DFT results

compound & space group & system & theory & work function [eV] \\
\hline
IrCu & C2/m & (100) surface, 4.3 Å film & hybrid DFT (HSE06) & 4.9 \\
IrZnIn2 & P6_3/mmc & (11-20)-oriented surface, d_slab = 11.1 Å & DFT-PBEsol & 4.5 \\
YPtGa4 & Cmcm & (110)-oriented surface, d_slab = 4.1 Å & DFT-PBEsol & 4.0 \\
CoAl & P2_13 & (001)-oriented surface, d_slab = 9.1 Å & DFT-PBEsol & 4.5 \\